harmonic transition-state theory on RPBE//rev-vdW-DF2 predicts that the reaction CH3CH2I* → CH3CHI* + H* on Ru(0001) precovered with 1.3 hfac per nm² (1.59 nm² cell, hfac: hexafluoroacetylacetonate) (remark: any barrier to entering the layer is left out; only an estimate, as no saddle converged; further bonds break past the saddle) has a log10 of the reactive sticking coefficient at 300 °C, neglecting site blocking by the layer of -6.8. harmonic transition-state theory on RPBE//rev-vdW-DF2 predicts that the reaction CH3CH2OH* → CH3CH2O* + H* on Mo(110) precovered with 1.7 C6H6 per nm² (1.75 nm² cell) (remark: any barrier to entering the layer is left out) has a log10 of the reactive sticking coefficient at 300 °C, neglecting site blocking by the layer of -6.2.